Relaxed structures from a DFT study of the aqueous cleavage of the Ge-O bond of Ge(OGeH3)2(OH)-OGeH3 (a cluster model of GeO2) by H2O2 (keeping its O-O bond); 3 further explicit waters

They can include metastable forms and fragments. Learned potentials proposed many of the starting structures.

The reactants' complex (4 Ge, 18 H and 9 O atoms, singlet), relaxed in B3LYP-D4 in a continuum of water:
31
pbc="F F F"
O -0.777 1.681 1.663
Ge -0.766 0.082 0.916
O 0.908 -0.542 0.904
Ge 1.438 -2.169 1.598
O -1.341 0.228 -0.75
Ge -1.245 -0.979 -2.131
O -1.781 -0.965 1.891
Ge -2.933 -2.301 1.409
O 2.622 1.558 1.529
O 1.741 2.662 1.235
O 1.73 2.659 -1.397
O 2.291 -0.036 -1.48
O -1.015 2.767 -1.774
H 0.101 2.126 1.544
H 0.566 -3.238 0.929
H 2.912 -2.239 1.189
H 1.229 -2.091 3.115
H -2.682 -1.469 -2.347
H -0.293 -2.1 -1.695
H -0.709 -0.157 -3.31
H -3.112 -3.095 2.708
H -2.262 -3.115 0.294
H -4.229 -1.625 0.938
H 2.052 0.766 1.355
H 1.776 2.721 0.225
H 1.929 1.702 -1.543
H 0.764 2.745 -1.582
H 1.937 -0.57 -2.206
H 1.761 -0.289 -0.691
H -1.403 3.402 -1.155
H -1.206 1.882 -1.381

The products' complex (4 Ge, 18 H and 9 O atoms, singlet), relaxed in B3LYP-D4 in a continuum of water:
31
pbc="F F F"
O -1.484 0.086 0.964
Ge -0.269 0.557 -0.224
O 0.295 -0.872 -1.092
Ge 1.032 -1.002 -2.771
O 1.034 1.45 0.537
Ge 2.716 1.822 -0.087
O 1.276 -2.651 0.75
Ge 2.966 -2.157 1.235
O -1.034 1.734 -1.369
O -2.046 1.035 -2.146
O -3.646 1.636 1.56
O -4.259 2.016 -1.06
O -0.672 -1.939 2.481
H 0.937 -2.066 0.03
H 2.341 -1.768 -2.548
H 1.249 0.427 -3.283
H 0.007 -1.788 -3.598
H 3.524 2.067 1.191
H 2.587 3.077 -0.963
H 3.199 0.601 -0.881
H 3.828 -2.112 -0.036
H 3.4 -3.263 2.206
H 2.885 -0.782 1.919
H 0.085 -2.261 1.92
H -2.891 1.412 -1.755
H -4.289 1.089 2.035
H -1.193 -0.665 1.566
H -0.264 -1.624 3.302
H -4.342 2.969 -1.217
H -4.108 1.924 -0.083
H -2.864 1.049 1.416

An intermediate (4 Ge, 18 H and 9 O atoms, singlet), relaxed in B3LYP-D4 in a continuum of water:
31
pbc="F F F"
O 0.14 -1.45 2.4
Ge 0.125 -0.771 0.722
O 1.883 -1.336 0.375
Ge 3.301 -0.233 0.159
O 0.588 0.983 0.49
Ge -0.072 2.321 1.552
O -1.68 -0.321 0.857
Ge -2.926 -1.087 1.917
O -0.437 -1.782 -0.756
O 0.637 -2.4 -1.52
O 0.841 -0.438 -3.378
O -2.445 0.897 -1.362
O -0.041 1.489 -1.955
H 0.335 0.734 -2.551
H 4.495 -1.197 0.012
H 3.453 0.648 1.41
H 3.115 0.604 -1.118
H 1.072 3.346 1.595
H -0.373 1.718 2.929
H -1.324 2.888 0.867
H -4.269 -0.614 1.331
H -2.734 -0.573 3.354
H -2.789 -2.618 1.842
H 1.01 -1.84 2.579
H 1.419 -2.175 -0.927
H 0.82 -1.219 -2.763
H 1.774 -0.321 -3.616
H -2.232 0.438 -0.492
H -2.97 1.676 -1.124
H 0.336 1.337 -1.015
H -1.05 1.298 -1.816

An intermediate (4 Ge, 18 H and 9 O atoms, singlet), relaxed in B3LYP-D4 in a continuum of water:
31
pbc="F F F"
O -1.445 1.582 -0.193
Ge -0.845 -0.125 -0.131
O -1.175 -1.416 -1.313
Ge -1.774 -3.105 -1.015
O 0.394 -0.416 1.132
Ge 2.023 -1.208 0.923
O 0.541 0.438 -1.449
Ge 0.929 -0.401 -3.058
O -2.333 -0.702 0.919
O -2.794 0.315 1.846
O 0.259 3.466 0.841
O -0.727 -0.079 3.559
O 2.126 2.4 -0.795
H -0.405 2.831 0.473
H -3.311 -3.069 -0.985
H -1.178 -3.602 0.311
H -1.242 -3.891 -2.223
H 3.029 -0.134 0.482
H 2.334 -1.747 2.326
H 1.872 -2.324 -0.12
H 1.364 -1.83 -2.736
H -0.333 -0.3 -3.915
H 2.081 0.465 -3.589
H -2.177 1.631 0.452
H -2.144 0.232 2.595
H -0.055 4.344 0.579
H 1.549 2.885 -0.15
H -0.19 -0.204 2.734
H -0.386 0.733 3.964
H 2.851 2.031 -0.267
H 1.163 1.198 -1.198

A reactant or product on its own (3 Ge, 8 H and 5 O atoms, singlet), relaxed in B3LYP-D4 in a continuum of water:
16
pbc="F F F"
O 2.586 0.776 -1.207
O 1.905 -0.431 -0.774
Ge 0.965 -0.034 0.743
O 2.057 0.432 2.058
O -0.165 1.265 0.414
Ge -1.17 1.595 -1.083
O 0.259 -1.561 1.212
Ge -1.385 -2.255 0.783
H 1.993 1.105 -1.909
H 2.416 1.327 1.941
H -2.371 0.642 -1.032
H -0.271 1.343 -2.304
H -1.562 3.068 -0.921
H -1.338 -3.652 1.41
H -1.478 -2.281 -0.75
H -2.44 -1.339 1.419
